First-principles data

Compound; System; Method; Remark; Result
subsurface interstitial H under the Ru(10-10) surface; 1.4 H atoms/nm², most stable site 2.15 to 4.3 Å deep; rev-vdW-DF2; this method missed its lab check on pure metals; "dissociative absorption energy of gaseous H2 per H atom (negative for exothermic uptake) 0.39 eV; energy referenced to hydrogen adsorbed on the surface 0.96 eV"
H incorporated interstitially just under the mixed Ni–Si termination of NiSi(010); axes b < a < c, 1.7 H atoms/nm², most stable site 2.15 to 4.3 Å deep; BEEF-vdW on rescaled rev-vdW-DF2 geometries; the same calculation in rev-vdW-DF2 missed its lab check on pure metals; "dissociative absorption energy of gaseous H2 per H atom (negative for exothermic uptake) 1.12 eV; energy referenced to hydrogen adsorbed on the surface 1.48 eV"
subsurface interstitial C under the Si-terminated Mo3Si(110) surface; 1.5 C atoms/nm², most stable site up to 2.15 Å deep; RPBE on rescaled rev-vdW-DF2 geometries; the same calculation in rev-vdW-DF2 missed its lab check on pure metals; "ΔE_abs of C vs. gas-phase CH4 − 2 H2 (negative = exothermic) 2.85 eV; energy referenced to carbon adsorbed on the surface 0.15 eV"
H incorporated interstitially just under the mixed Al–Sc termination of Al3Sc(111); energetically most favourable site up to 2.15 Å into the slab, at 1.1 H atoms per square nanometre; RPBE on rescaled rev-vdW-DF2 geometries; the same calculation in rev-vdW-DF2 missed its lab check on pure metals; "dissociative absorption energy of gaseous H2 per H atom (negative for exothermic uptake) 0.36 eV; energy referenced to hydrogen adsorbed on the surface 0.66 eV"
subsurface interstitial B under the Ru/Si-terminated CsCl-type RuSi(110) surface; 1.4 B/nm², most stable site at a depth of 2.15–4.3 Å; rev-vdW-DF2; this method missed its lab check on pure metals; "absorption energy of B relative to BH3(g) − 3/2 H2(g) (negative = exothermic) 0.60 eV; energy referenced to boron adsorbed on the surface 0.70 eV"
subsurface interstitial O under the Si-terminated tetragonal WSi2(112) surface; 1.2 O atoms/nm², most stable site 2.15 to 4.3 Å deep; rev-vdW-DF2; this method missed its lab check on pure metals; "absorption energy (O referenced to gas-phase H2O − H2, negative = exothermic) 2.51 eV; energy referenced to oxygen adsorbed on the surface 3.53 eV"
subsurface interstitial H under the Co/Si-terminated CoSi2(110) surface; 1.2 H atoms/nm², most stable site 2.15 to 4.3 Å deep; RPBE on rescaled rev-vdW-DF2 geometries; the same calculation in rev-vdW-DF2 missed its lab check on pure metals; "dissociative absorption energy of gaseous H2 per H atom (negative for exothermic uptake) 0.90 eV; energy referenced to hydrogen adsorbed on the surface 1.01 eV"
subsurface C interstitial at the Al-terminated θ-CuAl2(001) surface; energetically most favourable site up to 2.15 Å into the slab, at 1.4 C atoms per square nanometre; rev-vdW-DF2; this method missed its lab check on pure metals; "ΔE_abs of C vs. gas-phase CH4 − 2 H2 (negative = exothermic) 2.54 eV; energy referenced to carbon adsorbed on the surface 0.46 eV"
subsurface B interstitial in Rh(111); 1.8 B/nm², most stable site at a depth of 2.15–4.3 Å; rev-vdW-DF2; this method missed its lab check on pure metals; "absorption energy of B relative to BH3(g) − 3/2 H2(g) (negative = exothermic) -1.18 eV; energy referenced to boron adsorbed on the surface 0.13 eV"
subsurface B interstitial in Cu(111); 2.0 B/nm², most stable site at a depth of 2.15–4.3 Å; rev-vdW-DF2; this method missed its lab check on pure metals; "absorption energy of B relative to BH3(g) − 3/2 H2(g) (negative = exothermic) 0.61 eV; energy referenced to boron adsorbed on the surface -0.36 eV"
subsurface interstitial N under the Si-terminated NiSi2(111) surface; 2.0 N atoms/nm², most stable site 2.58 to 5.16 Å deep; BEEF-vdW on rescaled rev-vdW-DF2 geometries; "the same calculation in rev-vdW-DF2 missed its lab check on pure metals; a whole plane shifted sideways, so it may depend on the slab's size"; "absorption energy of N relative to NH3(g) − 3/2 H2(g) (negative = exothermic) 2.26 eV; energy referenced to nitrogen adsorbed on the surface 0.78 eV"
interstitial P atom beneath the C54-TiSi2(111) surface with Si termination; axes a < b < c, 1.5 P atoms/nm², most stable site 2.15 to 4.3 Å deep; r²SCAN+rVV10 on rescaled rev-vdW-DF2 geometries; "the same calculation in rev-vdW-DF2 missed its lab check on pure metals; the clean surface is partly reconstructed; metastable, as a structure with a displaced host atom lies over 1 eV lower"; "absorption energy of P relative to PH3(g) − 3/2 H2(g) (negative = exothermic) 2.66 eV; energy referenced to phosphorus adsorbed on the surface 3.41 eV"